Simulation summary

Q: What does rVV10 give for an atomically thin sheet of GeBi2SeTe3 (two monolayers stacked with a 180° twist, selenium above bismuth)?
A: The interlayer binding energy Eb of the two sheets is 0.398 J/m².

Experimentally, GaSb (F-43m) has a bulk modulus of 56.3 GPa (zincblende).
Task: estimate the r²SCAN result for zinc-blende GaSb in F-43m.
Answer: bulk modulus K 52 GPa

Task: estimate the GGA-PBEsol result for Cs2Cd2Br3Cl3 in R-3m (superlattice, 1/1 stacking).
Answer: formation energy from the elements -1.44 eV per atom

Q: What does GGA-PBEsol give for Fe2CoPt in Pmmm?
A: The formation energy from the elements is -0.06 eV per atom.

Q: What does r²SCAN give for an atomically thin sheet of InTe (parallel-stacked bilayer, Te on top of Te)?
A: The valence band maximum below the vacuum level is 5.43 eV.

Task: estimate the GGA-PBE result for SiGeTeS3 in P2 (superlattice, 2/2 stacking).
Answer: calculated band gap Eg 1.74 eV

Task: estimate the rVV10 result for SnPbSSe in Pmn21 (superlattice, 4/4 stacking).
Answer: cell volume per atom 28.3 Å3/atom

Task: estimate the DFT-LDA result for Pd2SnGe in Pmn21.
Answer: cell volume per atom 17.0 Å3/atom

Task: estimate the PBE+D3(BJ) result for an atomically thin sheet of InSe (parallel-stacked bilayer with Se in the hollow position).
Answer: interlayer binding energy Eb of the two sheets 0.295 J/m²

Task: estimate the PBE+D3(BJ) result for an atomically thin sheet of MoSeTe (bilayer, parallel stacking, Se over Te) (remark: doubtful).
Answer: CBM depth below vacuum 3.40 eV

Task: estimate the GGA-PBEsol result for HfZrCN in P3m1 (2 + 2 superlattice).
Answer: formation energy from the elements -1.33 eV per atom

Q: What does PET-OMat-S (machine-learned potential) give for AgGaSeTe in P3m1?
A: The formation energy from the elements is -0.15 eV per atom.